Calculated properties

thallium manganese tin selenide (Tl2MnSnSe4) (space group I-42m)
functional: r2SCAN
atomic volume: 28.2 Å³/atom